Calculated properties

Task: estimate the DFT-r2SCAN result for samarium tantalum oxynitride [No. 31].
Answer: ΔH_f -2.21 eV per atom

Q: What does DFT-HSE06 give for LiNa₂Ge₃Se₂S₄ [No. 2]?
A: The ΔH_f is -0.78 eV per atom.

Q: What does DFT-r2SCAN give for Ir₂ThAs [No. 63]?
A: The ΔH_f is -0.86 eV per atom.

Q: What does DFT-r2SCAN give for W₁₈C₁₈H [No. 187] (no spin)?
A: The ΔH_f is -0.16 eV per atom.

Q: What does DFT-r2SCAN give for Ta₁₂C₁₁As₂ [No. 164]?
A: The ΔH_f is -0.63 eV per atom.

Task: estimate the r²SCAN+rVV10 result for KMgHfF7 [Cmcm].
Answer: ΔH_f -3.88 eV per atom

Q: What does r²SCAN+rVV10 give for PoO₄Te [No. 46]?
A: The ΔH_f is -1.13 eV per atom.

Task: estimate the DFT-r2SCAN result for AgPO3 [C2/c].
Answer: ΔH_f -1.68 eV per atom

Task: estimate the DFT-HSE06 result for GaCr2RhO6 [C2/c].
Answer: ΔH_f -1.87 eV per atom

Q: What does DFT-r2SCAN give for TiPd5Te [P4/mmm]?
A: The ΔH_f is -0.46 eV per atom.

Q: What does DFT-r2SCAN give for Pd₇Fe₂ [No. 12]?
A: The ΔH_f is -0.14 eV per atom.

Q: What does DFT-r2SCAN give for Al₄GaNa₈HSi₆BO₂₆F [No. 1]?
A: The ΔH_f is -2.70 eV per atom.

Q: What does DFT-r2SCAN give for ThSi2-type barium digermanide?
A: The ΔH_f is -0.58 eV per atom.

Q: What does DFT-r2SCAN give for MgCdZn2S4 [P-4m2]?
A: The ΔH_f is -1.09 eV per atom.

Task: estimate the r²SCAN+rVV10 result for chalcopyrite BeSiAs₂.
Answer: ΔH_f -0.29 eV per atom

Q: What does DFT-HSE06 give for AgMg6GaS8 [Cm]?
A: The ΔH_f is -1.31 eV per atom.